First-principles data

We ran rVV10 on CrIrSe [Cmcm] and found that its B0 is 66 GPa. We ran PET-MAD-S 1.6 (machine-learned potential) on Ga₂InN₂As [P3m1] and found that its B0 is 112 GPa. We ran DFT-PBEsol on Lu2AuO2 [I4/mmm] and found that its B0 is 102 GPa. We ran PET-OMat-S (machine-learned potential) on NiCo₂Pd [P4mm] and found that its B0 is 177 GPa. We ran SevenNet-l3i5 (machine-learned potential) on Ca₃YSc₂Pt₆ [C2] and found that its B0 is 93 GPa. We ran DFT-PBEsol on RbNaSe [P4/nmm] and found that its B0 is 21 GPa. We ran DFT-PBEsol on ordered In₀.₅Al₀.₅P₀.₅Sb₀.₅ [P2₁/m] and found that its B0 is 46 GPa. When Sr2Ca2Zn2BiAs3 [Cm] is calculated with DFT-PBEsol, the B0 is 46 GPa. When Ta₃B₂ [P4/mbm] is calculated with DFT-PBEsol, the B0 is 278 GPa. We ran DFT-PBEsol on K₂GaF₅ [P4/mmm] and found that its B0 is 26 GPa. When AgAuSn₈ [C222] is calculated with SevenNet-0 (machine-learned potential), the B0 is 47 GPa. When Ge3C [R-3m] is calculated with DFT-PBEsol, the B0 is 93 GPa. We ran MACE-MPA-0 (machine-learned potential) on ordered Cd₀.₂₅Zn₀.₇₅O [P-4m2] and found that its B0 is 115 GPa. When Ca₄N₂HCl [R-3m] is calculated with DFT-PBEsol, the B0 is 59 GPa. We ran PET-OMat-S (machine-learned potential) on Mg₄Rh₃Ir [R-3m] and found that its B0 is 119 GPa. When Na₂AcLaSe₄ [P2/m] is calculated with DFT-PBEsol, the B0 is 34 GPa. When MgZnIn [F-43m] is calculated with DFT-PBEsol, the B0 is 52 GPa. When V₃InO₆ [R3] is calculated with DFT-PBEsol, the B0 is 213 GPa. We ran DFT-PBEsol on Ba2ZnO2ClBr [I4mm] and found that its B0 is 46 GPa. We ran PET-MAD-S 1.6 (machine-learned potential) on Ti₃SnN₂ [P6₃/mmc] and found that its B0 is 162 GPa. When BaRaPd₂O₆ [P3m1] is calculated with PET-MAD-S 1.6 (machine-learned potential), the B0 is 73 GPa. We ran PET-OMAD-S (machine-learned potential) on ordered W₀.₅Mo₀.₅Pt [I4/mmm] and found that its B0 is 294 GPa. We ran PET-OMAD-S (machine-learned potential) on In₆GaSbAs₆ [R3m] and found that its B0 is 53 GPa. We ran hybrid DFT (HSE06) on LaSc₂N [R-3m] and found that its B0 is 66 GPa. When TiTaIr₂ [Pm] is calculated with SevenNet-l3i5 (machine-learned potential) (remark: doubtful), the B0 is 213 GPa. When AuInSn [F-43m] is calculated with DFT-PBEsol, the B0 is 75 GPa. We ran PET-OMAD-S (machine-learned potential) on NbAu [P2₁/m] and found that its B0 is 172 GPa. When Ru [Fm-3m] is calculated with PET-OMAD-S (machine-learned potential), the B0 is 327 GPa. As measured, Ru (P63/mmc) has a bulk modulus of 310.6 GPa (single crystal, 298 K, Reuss value from single-crystal elastic constants). When CsKRb2Te2 [P-3m1] is calculated with PET-OMAD-S (machine-learned potential), the B0 is 14 GPa. We ran EAM (force field) on PtAg₈ [I4/mmm] and found that its B0 is 104 GPa. We ran PET-OMat-S (machine-learned potential) on MgSc₄C₂S [P-6m2] and found that its B0 is 72 GPa. We ran Stillinger-Weber (force field) on ordered Zn₀.₅Hg₀.₅S₀.₂₅Se₀.₇₅ [P3m1] and found that its B0 is 64 GPa.